C solute at the Σ9(221)[1-10] STGB in bcc Mo, solute coverage of one atom per 0.89 nm² | r2SCAN (remark: not checked against measurements) | solute energy at the most stable free-surface site on either side of the fracture, relative to interstitial solution in bulk Mo (negative = segregates) -1.69 eV